The reaction Co* + 2 Cl* + DME(g) → Co vacancy + CoCl2(DME)(g) (DME = 1,2-dimethoxyethane) at a top Co atom (originally bonded to 5 Cl) on CoCl2(10-14) (1.49 nm² cell) was studied in rev-vdW-DF2//r2SCAN+rVV10 (remark: not checked against measurements), where its overall reaction energy, normalised to the number of atoms removed equals 0.91 eV.
A Si atom (bonded to 3 O at 1.62 to 1.64 Å and 1 Si at 2.27 Å; 3.6 Å from the defect's centre; 1.4 Å into the amorphous SiO2 from the interface) at an O vacancy with added F (charge -1; 1.6 Å into the amorphous HfO2 from the interface) in a stack of amorphous SiO2 capped with amorphous HfO2 was studied in PBEsol ΔSCF on HSE06 geometries (remark: atoms' shifts narrowly missed their lab check; one small model of the interface; includes a wider rearrangement of the stack; atoms move off their sites; the frozen core made Si's shifts 12% too large in test molecules), where its ΔBE (Si 2p, same atom, with defect minus without) equals -1.13 eV, its initial-state contribution to the Si 2p core-level shift relative to the same atom without the defect equals -0.83 eV and its final-state contribution to the Si 2p core-level shift relative to the same atom without the defect equals -0.30 eV.